Calculated properties

When CuAl2-type Zr₂Ni is calculated with LDA, the mean density of states in a window of roughly ±0.2 eV centred on E_F is 0.994 states/eV per atom.

When Hf4AlSiC2 (space group P-6m2) (on the lattice of Ti4AlSiC2) is calculated with vdW-DF3-opt1, the mean density of states in a window of roughly ±0.2 eV centred on E_F is 0.329 states/eV per atom.